DFT results

* ordered Ga₀.₂Al₀.₈P in I4̄m2, No. 119, (100)-oriented surface, 7.8-Å-thick slab: DFT-PBE surface energy γ 0.9 J/m2
* Cd3Hg3S3Te2Se in P31m: Stillinger-Weber (force field) Hill-averaged shear modulus GH 23.64 GPa, VRH Young's modulus 61.65 GPa, highest Gamma-point phonon wavenumber of the calculated cell 349.9 cm-1, ΔE_mix vs. P3m1 CdHgSSe and P3m1 CdHgSTe -0.181 meV per atom
* Nb₃VC₂ in P3m1, No. 156, (112̄0)-oriented surface, 6.2-Å-thick slab: DFT-PBE electron work function 3.3 eV
* rock-salt ScC in Fm3̄m, No. 225: DFT-PBE near-Fermi-level density of states (DOS, window half-width ≈ 0.4 eV) 0.729 states/eV per atom
* Li₂HCl in R3̄m, No. 166, (101̄0)-oriented surface, 6.7-Å-thick slab: DFT-r2SCAN ionization potential (IP) 5.1 eV
* spinel ZnGa2O4 in Fd-3m: PBEsol0 computed largest gap near EF 5.006 eV, computed occupied-unoccupied gap 5.006 eV
* ordered In₀.₅Ga₀.₂₅Al₀.₂₅Sb in Pmm2, No. 25: DFT-r2SCAN (remark: doubtful: it includes the strain energy of another functional's geometry) E_form -0.2 eV per atom
* KScHf₂O₆ in Pmm2, No. 25: DFT-PBE mass per unit volume 6.165 g/cm3, cell parameter a 3.650 Å, cell parameter along the c axis 5.013 Å, mean separation ⟨d⟩ between hafnium and its 5 closest neighbors 2.022 Å
* rock-salt InTe, (110)-oriented surface, 17.4-Å-thick slab: MACE-MPA-0 (machine-learned potential) surface energy γ 0.2 J/m2
* Co3NiO6 in R3: DFT-r2SCAN near-Fermi-level density of states (DOS, window half-width ≈ 0.4 eV) 0.333 states/eV per atom, electron spin polarization in an energy window around EF 81.70 %, highest spin moment of any atom 1.143 μ_B
* NbWS₂Se₂ in P6̄m2, No. 187, antimony dopant on a sulfur site (Sb_S), 12.5% Sb-doped: PBE+D3(BJ) near-Fermi-level density of states (DOS, window half-width ≈ 0.4 eV) 0.405 states/eV per atom
* TiWRu₂ in P4/mmm, No. 123, (110)-oriented surface, 10.4-Å-thick slab: DFT (LDA) near-Fermi-level density of states (DOS, window half-width ≈ 0.2 eV) 0.969 states/eV per atom
* Al5InGa2P6As2 in P1, neutral As-on-P antisite (site 6 of 6), 32-atom cell: HSE06@PBE computed largest gap near EF 2.233 eV, computed occupied-unoccupied gap 2.233 eV
* Ga2AuBi3 in P6/mmm, (11-20) surface, 8.2 Å film: PBE+D3(BJ) computed E_gap 0.0 eV
* TiSiC₂ in P3m1, No. 156, (112̄0)-oriented surface, 4.9-Å-thick slab: PW91 ionization potential (IP) 4.3 eV
* ordered Hf₀.₅Ti₀.₅Se₂ in I4₁/amd, No. 141, (110)-oriented surface, 6.2-Å-thick slab: DFT (LDA) ionization potential (IP) 6.1 eV
* SnSeO₄, isolated sheet: SCAN ionization potential (IP) 8.2 eV
* MoTaTe₄ in P6̄m2, No. 187, neutral molybdenum antisite on the tantalum site (Mo_Ta), 24-atom simulation cell, with respect to the elemental phases: revPBE (remark: doubtful: it includes the strain energy of another functional's geometry) defect formation enthalpy ΔHf 0.0 eV
* TiO₂ in I4₁/amd, No. 141, aluminum dopant on a titanium site (Al_Ti), biaxial ε∥ = +2.4% on (001), doping level 1/8: SevenNet-0+D3(BJ) (machine-learned potential) energy of substitution 1.0 eV
* TiSn₂S₃Se₃, isolated sheet: rev-vdW-DF2 computed E_gap 0.0 eV
* scheelite-type PbWO4 in I41/a, (001) surface, 6.1 Å film: DFT-PBEsol (remark: doubtful: it includes the strain energy of another functional's geometry) surface energy γ 0.3 J/m2
* Ge4STe2Se in Pm: rVV10 (remark: doubtful) effective mass of electrons 0.22 m_e
* In₂NAs in Pmn2₁, No. 31, (100)-oriented surface, 3.9-Å-thick slab: DFT-PBEsol computed E_gap 1.7 eV
* Mg₃SeTe₂ in I4̄m2, No. 119, neutral magnesium monovacancy (V_Mg) (next to 4 Te), 30 atoms per supercell: HSE06@PBE computed largest gap near EF 2.014 eV, computed occupied-unoccupied gap 0.658 eV, net spin magnetization integrated over the cell 2 μ_B, highest spin moment of any atom 0.166 μ_B